r²SCAN run on Ba3AsPS8 (P3m1) (remark: doubtful: the cell and its end members may not have kept one structure) finished: energy of mixing from Ba3P2S8 and Ba3As2S8 in the P-3m1 structure = 1.972 meV/atom